First-principles data

the Bethe-Salpeter equation for an X-ray absorption spectrum (on r2SCAN's bands) predicts that BaSi4O9 [#188] (remark: at one of O's 2 sites) has an O K-edge XANES first-peak cross section (BSE) of 1.39 Mb.
Boltzmann equation in r2SCAN gives TlNbTeO6 [Ima2] a mean relative phonon linewidth at 300 K (BTE, r2SCAN) of 18.27 %.
r2SCAN+rVV10 predicts that the (30-1) surface of Cd2Si2AsP3 [C2] has a surface formation energy of 0.92 J m⁻².
phonons at Γ and the response to a field (r2SCAN+rVV10) gives ZnInGaTe4 [#82] an εs (AMSET input) of 11.8 and an effective phonon energy for polar optical scattering of 22 meV.
r2SCAN+U predicts that Fe2(SeO4)3 [P21/c] has a magnetization M of 0.00 μB per atom.
PBEsol, from the optical spectrum predicts that ZrMo3N4 [Pm-3m] (wavelength: 633, thickness: 10) has a Drude plasma frequency of 7.07 eV.
r2SCAN meta-GGA predicts that Pd5Te2 [#12] has a cell volume per atom of 17.5 A^3/atom.
r2SCAN+rVV10 gives MgSn2Sb2 [#36] a ρ_calc of 5.89 g/cm³, an energy above the convex hull of competing phases of 140 meV atom⁻¹, a crystal binding energy relative to isolated atoms of 2.90 eV per atom and a density of states at the Fermi level of 0.21 per eV per atom.
r2SCAN+rVV10 predicts that Al2TeSe2 [Cc] has a cell volume per atom of 26.9 A^3/atom.
HSE06 hybrid DFT predicts that Sr2La2O5 [Cmce] has a calculated smallest direct band-gap energy Eg,dir of 4.95 eV, a ρ_calc of 6.20 g/cm³ and an energy above the convex hull of competing phases of 84 meV atom⁻¹.
r2SCAN meta-GGA predicts that Zr6ON5 [#12] has a magnetization M of 0.00 μB per atom.
r2SCAN meta-GGA gives MnInAlS4 [I-4] (remark: without LO-TO splitting) a highest-frequency Γ mode without LO–TO splitting of 430 1/cm.
r2SCAN+U gives Ni5ZrO4(BO3)2 [#26] a bulk elastic modulus of 169 GPa.
r2SCAN meta-GGA gives Sc7Al3 [#65] a cell volume per atom of 21.4 A^3/atom.
r2SCAN+rVV10, for the best-conducting or the mean polarisation gives InSb4Te7 [#164] (remark: above a zero of ε1 at 0.22 eV that is too damped to count) an energy ħω_pl of the lowest plasma resonance (highest-conductivity or mean polarisation) of 16.09 eV.
r2SCAN+rVV10 gives the (0001) facet of SrAu8Bi3 [#160] a surface formation energy of 0.91 J m⁻².
r2SCAN meta-GGA gives Sc3GaO6 [Cmc21] a cell volume per atom of 11.0 A^3/atom.
r2SCAN meta-GGA gives In4Te3 [Pnnm] a shear modulus G of 16 GPa and a Young's modulus (Y) of 39 GPa.
Boltzmann equation in the hybrid HSE06 gives Ag2GeS3 [#36] (temperature: 600) a HSE06-BTE average phonon linewidth normalized by frequency at 600 K of 20.83 %.
Boltzmann equation in r2SCAN+rVV10, with Cu's mass set to 107.9 predicts that AgCuIn2Te2Se2 [#5] (temperature: 300, mass of: Cu, mass: 107.9) has an orientation-averaged phonon thermal conductivity at 300 K from the Boltzmann transport equation using r²SCAN and a modified mass for one element of 2.09 W/(m·K), a lattice thermal conductivity along the most conductive direction at 300 K (BTE, r2SCAN, atomic mass of one element changed) of 2.35 W/(m·K), a lowest directional κL at 300 K (r2SCAN, phonon BTE, mass of one element altered) of 1.87 W/(m·K), a κL,max/κL,min at 300 K (r²SCAN, BTE, mass of one element modified) of 1.26, a r2SCAN BTE isotope-pure κph at T = 300 K, averaged over directions, with one element assigned a different mass of 2.10 W/(m·K) and a mean phonon Γ/ω at 300 K (r2SCAN BTE, atomic mass of one species altered) of 3.95 %.
r2SCAN meta-GGA gives HfMoSb4 [#8] a calculated bandgap of 0.00 eV.
Slack's formula on r2SCAN's elastic constants predicts that Hg2SnSiAs4 [#82] has a lattice thermal conductivity at 300 K from the Slack model of 3.33 W/(m·K).
r2SCAN meta-GGA predicts that Sr2Cu3Ga5 [#72] has a ratio of the second-largest to the largest principal plasma energy of 0.97, a total solar absorptance of a smooth, flat surface of 31 %, a luminous transmittance in daylight (10 nm film) of 30 %, a localized surface plasmon resonance quality factor −ε1/ε2 at 633 nm of 0.77, a reflectivity R(λ = 633 nm) of 69 % and a 633 nm reflectivity contrast between light polarizations of 3 points.
HSE06+D3 gives Ba2GeP2 [#14] a calculated bandgap of 0.94 eV.
HSE06 with spin-orbit coupling gives MgCd2ZnTe4 [#82] a calculated bandgap of 1.77 eV.
r2SCAN meta-GGA gives Ti4TaN5 [#87] an Allen-Dynes logarithmic average frequency ωln calculated with the r2SCAN functional of 27.3 meV, an intrinsic London penetration depth of 38 nm, a coherence length ξ of the defect-free superconductor calculated with the r2SCAN functional of 31 nm, a superconducting gap variation over the Fermi surface (r2SCAN) of 35 % and a r2SCAN product λ⟨ω²⟩ of EPC constant and mean square phonon frequency of 1179 meV².
r2SCAN meta-GGA gives CaTiGeO5 [C2/c] a formation energy per atom of -2.86 eV per atom.
r2SCAN meta-GGA predicts that FeIrO4 [#65] has a ρ_calc of 8.24 g/cm³, an energy above the convex hull of competing phases of 1 meV atom⁻¹ and a crystal binding energy relative to isolated atoms of 5.05 eV per atom.
r2SCAN+rVV10 predicts that In3AsS3 [#8] has a formation energy per atom of -0.58 eV per atom.
DFT (PBEsol) gives La4Ti3O12 [R-3] a formation energy per atom of -3.43 eV per atom.
r2SCAN meta-GGA gives Ho4Ir7Ge6 [#229] a bulk resistivity at room temperature of 41.6 micro-ohm cm.
r2SCAN meta-GGA predicts that Fe2TiO5 [C2/c] has a magnetization M of 0.00 μB per atom.